At the r²SCAN level, Li5Zn2Ni3In5O15 in C2 shows a crystal density of 6.28 g/cc, a decomposition energy ΔEd (compound minus competing phases) of 31 meV/atom and a cohesive energy of the solid of 4.37 eV/atom.

At the r2SCAN+rVV10 level, ZnBeS2 in I-42d, No. 122 shows a crystal density of 3.45 g/cc, a decomposition energy ΔEd (compound minus competing phases) of 10 meV/atom and a cohesive energy of the solid of 4.02 eV/atom.

According to r²SCAN, trilithium niobate in Pmn2_1, No. 31 has a crystal density of 3.31 g/cc, a decomposition energy ΔEd (compound minus competing phases) of 21 meV/atom and a cohesive energy of the solid of 5.42 eV/atom.

At the r²SCAN level, Sc5N4F in I4/m shows a crystal density of 4.31 g/cc, a decomposition energy ΔEd (compound minus competing phases) of 34 meV/atom, a cohesive energy of the solid of 6.31 eV/atom and an electronic DOS g(EF) of 0.25 per eV per atom.

According to r²SCAN, Zn2Pt3O8 in P4_332, No. 212 has a crystal density of 9.19 g/cc, a decomposition energy ΔEd (compound minus competing phases) of 80 meV/atom and a cohesive energy of the solid of 4.16 eV/atom.

According to r²SCAN, Sr8LaHf3V6O27 in P-31m, No. 162 has a crystal density of 6.39 g/cc, a decomposition energy ΔEd (compound minus competing phases) of 30 meV/atom, a cohesive energy of the solid of 6.40 eV/atom and an electronic DOS g(EF) of 0.19 per eV per atom.

According to r²SCAN, Mn6Sc2S9 in P-31m, No. 162 has a crystal density of 3.74 g/cc, a decomposition energy ΔEd (compound minus competing phases) of 50 meV/atom and a cohesive energy of the solid of 4.57 eV/atom.

According to r²SCAN, In7SnO12 in R-3, No. 148 has a crystal density of 7.17 g/cc, a decomposition energy ΔEd (compound minus competing phases) of 49 meV/atom, a cohesive energy of the solid of 4.49 eV/atom and an electronic DOS g(EF) of 0.05 per eV per atom.

According to r2SCAN+rVV10, Ge(TeO3)2 in P21/c has a crystal density of 5.28 g/cc, a decomposition energy ΔEd (compound minus competing phases) of 5 meV/atom and a cohesive energy of the solid of 4.26 eV/atom.

At the r²SCAN level, Sc6Co5Cu3Sn6 in P3m1, No. 156 shows a crystal density of 6.83 g/cc, a decomposition energy ΔEd (compound minus competing phases) of 12 meV/atom, a cohesive energy of the solid of 4.43 eV/atom and an electronic DOS g(EF) of 0.36 per eV per atom.

At the r²SCAN level, Zn3BeS4 in Pmn2_1, No. 31 shows a crystal density of 3.81 g/cc, a decomposition energy ΔEd (compound minus competing phases) of 12 meV/atom and a cohesive energy of the solid of 3.53 eV/atom.

At the r²SCAN level, Zn4(NH2)4ClF3 in Cm shows a crystal density of 2.57 g/cc and a cohesive energy of the solid of 3.31 eV/atom.

According to r2SCAN+rVV10, chalcopyrite beryllium silicon nitride in I-42d, No. 122 has a crystal density of 3.26 g/cc, a decomposition energy ΔEd (compound minus competing phases) of -148 meV/atom and a cohesive energy of the solid of 6.03 eV/atom. When BeSiN2 (wurtzite, P63mc) is measured, the density is 3.24 g/cm³ (calculated from lattice parameters, X-ray).

At the r²SCAN level, Cs2AlTi2BO8 in I-42d shows a crystal density of 3.57 g/cc, a decomposition energy ΔEd (compound minus competing phases) of 34 meV/atom and a cohesive energy of the solid of 6.02 eV/atom.

According to r2SCAN+rVV10, BeSiS3 in P42/mnm has a crystal density of 2.38 g/cc, a decomposition energy ΔEd (compound minus competing phases) of 23 meV/atom and a cohesive energy of the solid of 4.50 eV/atom.

At the r2SCAN+rVV10 level, germanium(II) telluride in P2_13, No. 198 shows a crystal density of 6.28 g/cc, a decomposition energy ΔEd (compound minus competing phases) of 46 meV/atom and a cohesive energy of the solid of 3.29 eV/atom. In experiments on GeTe (R3m), the density is 6.14 g/cm³ and the cohesive energy is 589 kJ/mol (heats of formation).